Formula; Case; Method; Remark; Result
solid Sn(C9H18NO)(hmds) (C9H18NO has SMILES CC(C)(C)N=C([O-])C(C)(C)C); P21/c molecular crystal with 4 formula units in the primitive unit cell; PBE0-D4//rev-vdW-DF2; the same calculation in rev-vdW-DF2 missed its lab check on differences between like compounds; "E_sub (no ZPE or thermal corrections) 107.2 kJ/mol; enthalpy of sublimation at 298 K, estimated as the static sublimation energy minus 2RT 102.3 kJ/mol; static sublimation energy (D4 dispersion term only) 125.6 kJ/mol"
solid Pt(C8H8F6NO2)2 (C8H8F6NO2 has SMILES COCCN=C(C=C([O-])C(F)(F)F)C(F)(F)F); disordered molecular solid treated as ordered, P-1 symmetry, primitive cell of 2 formula units, packing assumed from the corresponding palladium compound; r²SCAN+rVV10//rev-vdW-DF2; the same calculation in rev-vdW-DF2 missed its lab check on differences between like compounds; "E_sub (no ZPE or thermal corrections) 168.9 kJ/mol; enthalpy of sublimation at 298 K, estimated as the static sublimation energy minus 2RT 163.9 kJ/mol"
solid Ru(C11H16)(acac)2 (C11H16 has SMILES CC1=CCC2CC1CC=C2C); molecular crystal, space group C2/c, 4 formula units per primitive cell; rev-vdW-DF2; "this method missed its lab check on differences between like compounds; this functional's sublimation energies depend on the pseudopotentials"; "E_sub (no ZPE or thermal corrections) 128.5 kJ/mol; enthalpy of sublimation at 298 K, estimated as the static sublimation energy minus 2RT 123.5 kJ/mol; negative of the intermolecular contribution to the lattice energy (−U_inter) 134.1 kJ/mol; molecular relaxation energy (gas-phase minimum minus isolated molecule at its crystal geometry) -5.6 kJ/mol"
solid Mo(C11H11)(allyl)(CO)2 (C11H11 has SMILES Cc1ccc(C)[c-]2cccc12); P21/c molecular crystal with 4 formula units in the primitive unit cell; rev-vdW-DF2; "this method missed its lab check on differences between like compounds; this functional's sublimation energies depend on the pseudopotentials"; "E_sub (no ZPE or thermal corrections) 118.4 kJ/mol; enthalpy of sublimation at 298 K, estimated as the static sublimation energy minus 2RT 113.4 kJ/mol; negative of the intermolecular contribution to the lattice energy (−U_inter) 120.9 kJ/mol; molecular relaxation energy (gas-phase minimum minus isolated molecule at its crystal geometry) -2.5 kJ/mol"
solid Ca(hmds)2(tmeda); hypothetical molecular crystal built by substitution into the Sr analogue's structure, C2/c, 2 f.u. per primitive cell; rev-vdW-DF2; "this method missed its lab check on differences between like compounds; this functional's sublimation energies depend on the pseudopotentials"; "E_sub (no ZPE or thermal corrections) 160.3 kJ/mol; enthalpy of sublimation at 298 K, estimated as the static sublimation energy minus 2RT 155.3 kJ/mol; negative of the intermolecular contribution to the lattice energy (−U_inter) 168.3 kJ/mol; molecular relaxation energy (gas-phase minimum minus isolated molecule at its crystal geometry) -8.1 kJ/mol"
sublimation In(C4H7)3(s) → In(C4H7)3(g) (C4H7 has SMILES C=C([CH2-])C); crystallizing as chains in P21/c, with Z = 4 for the primitive cell; r²SCAN+rVV10//rev-vdW-DF2; the same calculation in rev-vdW-DF2 missed its lab check on differences between like compounds; "E_sub (no ZPE or thermal corrections) 158.5 kJ/mol; enthalpy of sublimation at 298 K, estimated as the static sublimation energy minus 2RT 153.5 kJ/mol"
the sublimation Zn2(C10H14NO)2(Et)2(s) → Zn2(C10H14NO)2(Et)2(g) (C10H14NO has SMILES Cc1cccc(CC(C)(C)[O-])n1); molecular crystal, space group P1, 1 formula unit per primitive cell; rev-vdW-DF2; "this method missed its lab check on differences between like compounds; this functional's sublimation energies depend on the pseudopotentials"; "E_sub (no ZPE or thermal corrections) 168.9 kJ/mol; enthalpy of sublimation at 298 K, estimated as the static sublimation energy minus 2RT 163.9 kJ/mol; negative of the intermolecular contribution to the lattice energy (−U_inter) 179.2 kJ/mol; molecular relaxation energy (gas-phase minimum minus isolated molecule at its crystal geometry) -10.3 kJ/mol"
solid Zn(tmeda)(C3H9SiTe)2 (C3H9SiTe has SMILES C[Si](C)(C)[Te-]); molecular crystal, space group P21/c, 4 formula units per primitive cell, an ordered model of a disordered crystal; PBE0-D4//rev-vdW-DF2; the same calculation in rev-vdW-DF2 missed its lab check on differences between like compounds; "E_sub (no ZPE or thermal corrections) 131.0 kJ/mol; enthalpy of sublimation at 298 K, estimated as the static sublimation energy minus 2RT 126.0 kJ/mol; static sublimation energy (D4 dispersion term only) 122.1 kJ/mol"
sublimation Ga2(C5H10N)2H4(s) → Ga2(C5H10N)2H4(g) (C5H10N has SMILES C1CC[N-]CC1); P21/c molecular crystal with 2 formula units in the primitive unit cell; PBE0-D4//rev-vdW-DF2; the same calculation in rev-vdW-DF2 missed its lab check on differences between like compounds; "E_sub (no ZPE or thermal corrections) 101.9 kJ/mol; solid-to-gas enthalpy change at 298 K 97.5 kJ/mol; static sublimation energy (D4 dispersion term only) 105.9 kJ/mol"
solid Sn(C8H4F13S)4 (C8H4F13S has SMILES FC(F)(F)C(F)(F)C(F)(F)C(F)(F)C(F)(F)C(F)(F)CC[S-]); C2/c molecular crystal with 2 formula units in the primitive unit cell; r²SCAN-D4//rev-vdW-DF2; the same calculation in rev-vdW-DF2 missed its lab check on differences between like compounds; "E_sub (no ZPE or thermal corrections) 227.9 kJ/mol; enthalpy of sublimation at 298 K, estimated as the static sublimation energy minus 2RT 222.9 kJ/mol; static sublimation energy (D4 dispersion term only) 144.4 kJ/mol"
solid-to-gas conversion of 1/4 Nb4F20 into NbF5; molecular crystal, SG C2/m, 1 f.u./primitive cell; PBE0-D4//rev-vdW-DF2; the same calculation in rev-vdW-DF2 missed its lab check on differences between like compounds; "E_sub (no ZPE or thermal corrections) 81.1 kJ/mol; solid-to-gas enthalpy change at 298 K 76.5 kJ/mol"
solid Co(acac)(tfac)2; molecular crystal, space group P212121, 4 formula units per primitive cell; r²SCAN-D4//rev-vdW-DF2; the same calculation in rev-vdW-DF2 missed its lab check on differences between like compounds; "E_sub (no ZPE or thermal corrections) 126.3 kJ/mol; enthalpy of sublimation at 298 K, estimated as the static sublimation energy minus 2RT 121.3 kJ/mol; static sublimation energy (D4 dispersion term only) 70.9 kJ/mol"
solid Pd(C9H5F5NO)2 (C9H5F5NO has SMILES [O-]C(=Cc1ccccn1)C(F)(F)C(F)(F)F); P21/c molecular crystal with 2 formula units in the primitive unit cell; r²SCAN+rVV10//rev-vdW-DF2; the same calculation in rev-vdW-DF2 missed its lab check on differences between like compounds; "E_sub (no ZPE or thermal corrections) 178.2 kJ/mol; enthalpy of sublimation at 298 K, estimated as the static sublimation energy minus 2RT 173.3 kJ/mol"
solid Ru(C10H18N2P)2(nbd) (C10H18N2P has SMILES CC(C)(C)c1n[n-]c(C(C)(C)C)p1); molecular crystal, space group P-1, 2 formula units per primitive cell, an ordered model of a disordered crystal; r²SCAN+rVV10//rev-vdW-DF2; the same calculation in rev-vdW-DF2 missed its lab check on differences between like compounds; "E_sub (no ZPE or thermal corrections) 158.8 kJ/mol; enthalpy of sublimation at 298 K, estimated as the static sublimation energy minus 2RT 153.9 kJ/mol"
solid Ru(cod)(C6H4F2) (C6H4F2 has SMILES Fc1ccc(F)cc1); crystallizing as discrete molecules in P212121, with Z = 4 for the primitive cell; PBE0-D4//rev-vdW-DF2; the same calculation in rev-vdW-DF2 missed its lab check on differences between like compounds; "E_sub (no ZPE or thermal corrections) 90.1 kJ/mol; enthalpy of sublimation at 298 K, estimated as the static sublimation energy minus 2RT 85.2 kJ/mol; static sublimation energy (D4 dispersion term only) 98.2 kJ/mol"
solid Zn(tmeda)(C3H9SeSi)2 (C3H9SeSi has SMILES C[Si](C)(C)[Se-]); molecular solid, space group P21/c, 4 f.u. per primitive cell, ordered approximation to the disordered crystal; rev-vdW-DF2; "this method missed its lab check on differences between like compounds; this functional's sublimation energies depend on the pseudopotentials"; "E_sub (no ZPE or thermal corrections) 139.5 kJ/mol; enthalpy of sublimation at 298 K, estimated as the static sublimation energy minus 2RT 134.6 kJ/mol; negative of the intermolecular contribution to the lattice energy (−U_inter) 147.5 kJ/mol; molecular relaxation energy (gas-phase minimum minus isolated molecule at its crystal geometry) -7.9 kJ/mol"
the sublimation Al3(NMe2)3H6(s) → Al3(NMe2)3H6(g); molecular crystal, space group P21/c, 4 formula units per primitive cell; rev-vdW-DF2; "this method missed its lab check on differences between like compounds; this functional's sublimation energies depend on the pseudopotentials"; "E_sub (no ZPE or thermal corrections) 103.7 kJ/mol; solid-to-gas enthalpy change at 298 K 100.0 kJ/mol; negative of the intermolecular contribution to the lattice energy (−U_inter) 107.1 kJ/mol; molecular relaxation energy (gas-phase minimum minus isolated molecule at its crystal geometry) -3.4 kJ/mol"
solid Zn(tmeda)Cl2; molecular crystal, space group P21/c, 4 formula units per primitive cell; rev-vdW-DF2; "this method missed its lab check on differences between like compounds; this functional's sublimation energies depend on the pseudopotentials"; "E_sub (no ZPE or thermal corrections) 127.2 kJ/mol; solid-to-gas enthalpy change at 298 K 121.3 kJ/mol; negative of the intermolecular contribution to the lattice energy (−U_inter) 138.8 kJ/mol; molecular relaxation energy (gas-phase minimum minus isolated molecule at its crystal geometry) -11.7 kJ/mol"
solid Ta(iPr-famd)(NMe2)3(N3); molecular crystal, space group P212121, 4 formula units per primitive cell; r²SCAN-D4//rev-vdW-DF2; the same calculation in rev-vdW-DF2 missed its lab check on differences between like compounds; "E_sub (no ZPE or thermal corrections) 113.8 kJ/mol; enthalpy of sublimation at 298 K, estimated as the static sublimation energy minus 2RT 108.8 kJ/mol; static sublimation energy (D4 dispersion term only) 71.5 kJ/mol"
solid Al(iPr-guan)3; hypothetical molecular crystal built by substitution into the In analogue's structure, P-1, 2 f.u. per primitive cell; rev-vdW-DF2; "this method missed its lab check on differences between like compounds; this functional's sublimation energies depend on the pseudopotentials"; "E_sub (no ZPE or thermal corrections) 150.5 kJ/mol; solid-to-gas enthalpy change at 298 K 147.0 kJ/mol; negative of the intermolecular contribution to the lattice energy (−U_inter) 156.6 kJ/mol; molecular relaxation energy (gas-phase minimum minus isolated molecule at its crystal geometry) -6.1 kJ/mol"
solid Hf(C8H13O3)2(OiPr)2 (C8H13O3 has SMILES CC([O-])=CC(=O)OC(C)(C)C); C2/c molecular crystal with 2 formula units in the primitive unit cell; r²SCAN-D4//rev-vdW-DF2; the same calculation in rev-vdW-DF2 missed its lab check on differences between like compounds; "E_sub (no ZPE or thermal corrections) 122.2 kJ/mol; solid-to-gas enthalpy change at 298 K 118.6 kJ/mol; static sublimation energy (D4 dispersion term only) 86.0 kJ/mol"
sublimation Zn4(C5H9O)4(Et)4(s) → Zn4(C5H9O)4(Et)4(g) (C5H9O has SMILES [O-]C1CCCC1); crystallizing as discrete molecules in P21, with Z = 2 for the primitive cell; r²SCAN-D4//rev-vdW-DF2; the same calculation in rev-vdW-DF2 missed its lab check on differences between like compounds; "E_sub (no ZPE or thermal corrections) 164.2 kJ/mol; enthalpy of sublimation at 298 K, estimated as the static sublimation energy minus 2RT 159.2 kJ/mol; static sublimation energy (D4 dispersion term only) 116.3 kJ/mol"
sublimation Ga2(dmae)2Cl4(s) → Ga2(dmae)2Cl4(g); P21/c molecular crystal with 2 formula units in the primitive unit cell; rev-vdW-DF2; "this method missed its lab check on differences between like compounds; this functional's sublimation energies depend on the pseudopotentials"; "E_sub (no ZPE or thermal corrections) 148.3 kJ/mol; solid-to-gas enthalpy change at 298 K 143.1 kJ/mol; negative of the intermolecular contribution to the lattice energy (−U_inter) 170.4 kJ/mol; molecular relaxation energy (gas-phase minimum minus isolated molecule at its crystal geometry) -22.1 kJ/mol"
solid Nb(acac)(OEt)4; hypothetical molecular crystal built by substitution into the Ta analogue's structure, P21/c, 4 f.u. per primitive cell; PBE0-D4//rev-vdW-DF2; the same calculation in rev-vdW-DF2 missed its lab check on differences between like compounds; "E_sub (no ZPE or thermal corrections) 110.3 kJ/mol; enthalpy of sublimation at 298 K, estimated as the static sublimation energy minus 2RT 105.3 kJ/mol; static sublimation energy (D4 dispersion term only) 109.1 kJ/mol"
W(C5H5)(CO)3H(s); P21/c molecular crystal with 4 formula units in the primitive unit cell; r²SCAN+rVV10//rev-vdW-DF2; the same calculation in rev-vdW-DF2 missed its lab check on differences between like compounds; "E_sub (no ZPE or thermal corrections) 97.6 kJ/mol; solid-to-gas enthalpy change at 298 K 92.5 kJ/mol"
solid Mo(iPr-guan)(C3H7N)Cl3 (C3H7N has SMILES CC(C)[N-2]); disordered molecular solid treated as ordered, P-1 symmetry, primitive cell of 2 formula units, packing assumed from the corresponding tungsten compound; r²SCAN-D4//rev-vdW-DF2; the same calculation in rev-vdW-DF2 missed its lab check on differences between like compounds; "E_sub (no ZPE or thermal corrections) 131.4 kJ/mol; enthalpy of sublimation at 298 K, estimated as the static sublimation energy minus 2RT 126.5 kJ/mol; static sublimation energy (D4 dispersion term only) 71.9 kJ/mol"
solid Ti(C12H26N2O2)(OiPr)2 (C12H26N2O2 has SMILES CN(CCN(C)CC(C)(C)[O-])CC(C)(C)[O-]); P-1 molecular crystal with 2 formula units in the primitive unit cell; PBE0-D4//rev-vdW-DF2; the same calculation in rev-vdW-DF2 missed its lab check on differences between like compounds; "E_sub (no ZPE or thermal corrections) 102.0 kJ/mol; enthalpy of sublimation at 298 K, estimated as the static sublimation energy minus 2RT 97.0 kJ/mol; static sublimation energy (D4 dispersion term only) 115.2 kJ/mol"
solid Ti(C5H4Me)2Cl2; molecular crystal, space group Pnma, 4 formula units per primitive cell, hypothetical packing copied from the Hf analogue; r²SCAN+rVV10//rev-vdW-DF2; the same calculation in rev-vdW-DF2 missed its lab check on differences between like compounds; "E_sub (no ZPE or thermal corrections) 130.7 kJ/mol; enthalpy of sublimation at 298 K, estimated as the static sublimation energy minus 2RT 125.7 kJ/mol"
solid Ir(C5Me5)(C6H6); P-1 molecular crystal with 4 formula units in the primitive unit cell; r²SCAN+rVV10//rev-vdW-DF2; the same calculation in rev-vdW-DF2 missed its lab check on differences between like compounds; "E_sub (no ZPE or thermal corrections) 105.4 kJ/mol; enthalpy of sublimation at 298 K, estimated as the static sublimation energy minus 2RT 100.4 kJ/mol"
solid Al(C14H28NSi3)(Et)2 (C14H28NSi3 has SMILES C[Si](C)(C)[C-]([Si](C)(C)C)[Si](C)(C)c1ccccn1); P-1 molecular crystal with 2 formula units in the primitive unit cell; r²SCAN-D4//rev-vdW-DF2; the same calculation in rev-vdW-DF2 missed its lab check on differences between like compounds; "E_sub (no ZPE or thermal corrections) 123.8 kJ/mol; enthalpy of sublimation at 298 K, estimated as the static sublimation energy minus 2RT 118.8 kJ/mol; static sublimation energy (D4 dispersion term only) 83.1 kJ/mol"
solid Ir(C15H26P)(CO) (C15H26P has SMILES CCP(CC)CC[c-]1c(C)c(C)c(C)c1C); P21/c molecular crystal with 4 formula units in the primitive unit cell; PBE0-D4//rev-vdW-DF2; the same calculation in rev-vdW-DF2 missed its lab check on differences between like compounds; "E_sub (no ZPE or thermal corrections) 119.7 kJ/mol; enthalpy of sublimation at 298 K, estimated as the static sublimation energy minus 2RT 114.7 kJ/mol; static sublimation energy (D4 dispersion term only) 123.9 kJ/mol"
vaporization of solid MoOF4 to MoOF4(g); crystallizing as chains in P21/c, with Z = 8 for the primitive cell; r²SCAN-D4//rev-vdW-DF2; the same calculation in rev-vdW-DF2 missed its lab check on differences between like compounds; "E_sub (no ZPE or thermal corrections) 72.9 kJ/mol; solid-to-gas enthalpy change at 298 K 68.1 kJ/mol; static sublimation energy (D4 dispersion term only) 20.5 kJ/mol"